Within rVV10, AgAsCa4 (space group P2/m, #10) is found to have a mean distance from the Ca site to its 3 nearest neighbours of 2.984 Å.